Simulation summary

Crystal, Space group, System, Functional, Remark, Result
diamond cubic Si, Fd-3m, "Be on Si's site, net spin 1 μB at charge -1 and 0 μB at charge -2", HSE06, "from an extrapolated curve; such barriers missed their lab check, and real ones can be far lower", Marcus capture barrier (electron capture at charge -1) 0.65 eV; classical capture barrier from the configuration-coordinate curves (hole capture at charge -2) 0.22 eV; Marcus capture barrier (hole capture at charge -2) 0.13 eV
monoclinic HfO2, -, "Mo at the Hf position, net spin 2 μB at charge 0 and 3 μB at charge -1", HSE06, "such barriers missed their lab check, and real ones can be far lower", Marcus capture barrier (electron capture at charge 0) 0.02 eV